Simulation summary

rev-vdW-DF2//r2SCAN+rVV10 predicts that a full inhibitor layer of benzenethiol (bound by PhSH → C6H5S* + ½ H2) on pristine W(110) (1.48 nm² slab cell, inhibitor loading 2.0 molecules/nm²) (remark: r2SCAN+rVV10 missed its lab check on layers' densities and losses) has a mean per-molecule reaction energy (ΔE) of -4.32 eV.
rev-vdW-DF2//r2SCAN+rVV10 predicts that the reaction O-H* + SiH2I2 → O-SiH2I* + HI at a full inhibitor layer of (dimethylamino)trimethylsilane (bound by SiMe3(NMe2) + H* → SiC3H9* + C2H7N; 2.8 per nm²), less one molecule per cell, on a-SiO₂ with a surface OH coverage of 4.1 per nm² (1.45 nm² supercell) (remark: not checked against measurements; from a constrained structure, not a true saddle; one patch of a glass that a learned potential made; the slab has a lower form) has a transition-state energy relative to the separated reactants of 0.48 eV, an energy barrier with respect to the adsorbed state of 0.96 eV and an inhibitor-induced shift in transition-state energy (inhibited minus uninhibited surface, each at its best site) of 0.23 eV.
r2SCAN+rVV10 gives the reaction C4H9S* → C4H8 + S* + H* at a full inhibitor layer of butanethiol (bound by BuSH + NH2* → C4H9S* + NH3; 3.8 per nm²) on aminated monoclinic HfO2(001), with 3.8 bridging NH2 and 3.8 bridging OH per nm² (1.06 nm² cell) (remark: other bonds change too; the slab has a lower form) an atoms-in-molecules (AIM) charge of the reacting O atom at the transition state of -1.29 e, an atoms-in-molecules (AIM) charge of the reacting S atom at the transition state of -1.02 e and an atoms-in-molecules (AIM) charge of the reacting H atom at the transition state of 0.44 e.
r2SCAN+rVV10 predicts that the reaction C3H7Cl2Si* + H2 → C3H8Cl2Si + H* at a full inhibitor layer of trichloro(propyl)silane (bound by Si(nPr)Cl3 → SiC3H7Cl2* + Cl*; 1.7 per nm²) on clean TiN(100) surface (1.78 nm² supercell) (remark: this method missed its lab check on layers' densities and losses) has an energy barrier with respect to the adsorbed state of 1.30 eV, a transition-state energy relative to the separated reactants of 0.98 eV, a final-state energy with products adsorbed, relative to reactants at infinite separation of 0.46 eV, an overall energy change of reaction from isolated reactants to isolated products of 1.97 eV and an energy required to desorb the gaseous product of 1.51 eV.
rev-vdW-DF2//r2SCAN+rVV10 predicts that the reaction O-H* + HfCp(NMe2)3 → O-Hf(C5H5)(NMe2)2* + HNMe2 (HfCp(NMe2)3 = (cyclopentadienyl)tris(dimethylamido)hafnium) on wurtzite CoO(0001) with 5.7 bridging OH per nm² (a model of cobalt's native oxide) (1.40 nm² cell) (remark: not checked against measurements; this method nearly closes the oxide's gap) has a final-state energy with products adsorbed, relative to reactants at infinite separation of -2.65 eV, an overall energy change of reaction from isolated reactants to isolated products of -2.18 eV and an energy required to desorb the gaseous product of 0.47 eV.
optB88-vdW//r2SCAN+rVV10 gives the reaction [C5H14NSi]* + HfCp(NMe2)3 → NMe2* + [C5H14NSi]Hf(C5H5)(NMe2)2* (HfCp(NMe2)3 = (cyclopentadienyl)tris(dimethylamido)hafnium) at a full inhibitor layer of (dimethylamino)trimethylsilane (bound by SiMe3(NMe2) → SiC5H14N* + ½ H2; 1.9 per nm²) on bare Ru(0001) (1.57 nm² cell) (remark: not checked against measurements; from a constrained structure, not a true saddle) an energy barrier with respect to the adsorbed state of 3.18 eV.
transition-state theory on ωB97M-V//r2SCAN+rVV10 predicts that tricarbonyl(trimethylenemethane)ruthenium adsorbed on a full inhibitor layer of 1,2-ethanedithiol (bound by ethanedithiol + NH2* → C2H5S2* + NH3; 3.4 per nm²), less one molecule per cell, on amorphous Si₃N₄ film surface with NH₂ and NH site densities of 4.3 and 4.3 nm⁻², respectively (at a gas pressure of 10 Pa, in a 1.16 nm² simulation cell) (remark: not checked against measurements; one patch of a glass that a learned potential made; the reference layer relaxed to a lower form; the slab has a lower form; with estimated vibrations) has a log10(equilibrium coverage) of the molecularly adsorbed species at 250 °C, as a fraction of sites and with reactions neglected of -5.8.
transition-state theory on rev-vdW-DF2//r2SCAN+rVV10 predicts that the reaction MoCl5 → MoCl4* + Cl* at a full inhibitor layer of phenylphosphonic acid (bound by PhPO3H2 → PC6H6O3* + ½ H2; 2.0 per nm²) on pristine Mo(110) (at a gas pressure of 10 Pa, in a 1.54 nm² simulation cell) (remark: not checked against measurements; each molecule is taken to wait as the bound ion; from a constrained structure, not a true saddle; other bonds change too; the inhibitors move aside, over an unknown barrier; with estimated vibrations) has a decadic logarithm of the reverse reaction rate constant, k in s⁻¹, at 400 °C of -3.4.
rev-vdW-DF2//r2SCAN+rVV10 predicts that the reaction HfCp(NMe2)3 → Hf(C5H5)(NMe2)2* + NMe2* (HfCp(NMe2)3 = (cyclopentadienyl)tris(dimethylamido)hafnium) on pristine Cu(100) (1.01 nm² supercell) (remark: r2SCAN+rVV10 missed its lab check on barriers; crowded by its periodic images; the adsorbed molecule has a nearly broken bond) has an energy barrier with respect to the adsorbed state of 0.71 eV.
rev-vdW-DF2//r2SCAN+rVV10 gives the reaction O-H* + MoCl5 → O-MoCl4* + HCl at a full inhibitor layer of phenylphosphonic acid (bound by PhPO3H2 + OH* → PC6H6O3* + H2O; 3.6 per nm²) on a-Al₂O₃ with a surface OH coverage of 7.2 per nm² (1.11 nm² supercell) (remark: not checked against measurements; a higher saddle may lie on the way; one patch of a glass that a learned potential made; the slab has a lower form) a transition-state energy relative to the separated reactants of 3.01 eV, an energy barrier with respect to the adsorbed state of 3.85 eV and an inhibitor-induced shift in transition-state energy (inhibited minus uninhibited surface, each at its best site) of 4.03 eV.
transition-state theory on r2SCAN+rVV10 predicts that the reaction Si-H* + Mo(NtBu)2(NMe2)2 → Si-(Mo(NtBu)2(NMe2)2·H)* (Mo(NtBu)2(NMe2)2 = bis(tert-butylimido)bis(dimethylamido)molybdenum) on dimerized Si(100)-(2×1) surface saturated with one H atom per dimer atom (at a gas pressure of 10 Pa, in a 2.36 nm² simulation cell) (remark: this method missed its lab check on sticking probabilities; the product can fall back, so it assumes a further step that takes 1 s; with estimated vibrations) has a log10 of the net rate per site in s⁻¹ at 150 °C, ignoring competing reactions of -10.6, a log10 of the net rate per site in s⁻¹ at 250 °C, ignoring competing reactions of -11.5, a log10 of the net rate per site in s⁻¹ at 350 °C, ignoring competing reactions of -12.1 and a log10 of the net rate per site in s⁻¹ at 450 °C, ignoring competing reactions of -12.5.
r2SCAN+rVV10 gives tricarbonyl(1,3-cyclohexadiene)ruthenium adsorbed on bare Co(0001) (0.84 nm² cell) a d(C_ads–Co_surf), shortest of 1.85 angstrom, a d(Ru_ads–Co_surf), shortest of 2.57 angstrom, a d(O_ads–Co_surf), shortest of 2.15 angstrom, a maximum adsorption-induced Ru–C bond stretching in the molecule of 13 % and a q_Bader of the adsorbed molecule of -1.62 e.